Li3InGa (space group R3m), (11-20) surface, 9.2 Å film; PET-OMat-S (machine-learned potential); surface energy: 0.64 J/m2
In3Sb3SeTe8 (space group Cm, no. 8); GGA-PBE (remark: doubtful: it includes the strain energy of another functional's geometry); formation energy: -0.20 eV/atom
Ge3SiC (space group R3m), Al substituting for Si (site 1 of 2), 1 in 8; GGA-PBEsol; substitution energy: 0.38 eV
B82-Zr2Al, (11-20) facet, 4.9 Å film; EAM (force field); surface energy: 1.12 J/m2
InGaSe2 (space group R3m, no. 160), 2D sheet, 2 layers; PBE+D3(BJ) (remark: doubtful); electron affinity: 4.36 eV
GaAl2Sb3 (space group P3m1, no. 156), (11-20) facet, 4.3 Å film; GGA-PBEsol; surface energy: 0.51 J/m2
GaAl5As6 (space group C2/m), neutral As interstitial, 36-atom cell, from the pure elements; PW91 (remark: doubtful: it includes the strain energy of another functional's geometry); formation energy: 1.58 eV
Zn6S4SeTe (space group P3m1, no. 156), neutral Te-on-Zn antisite defect (site 4 of 6), 36-atom cell, from the pure elements; GGA-PBEsol; formation energy: 3.35 eV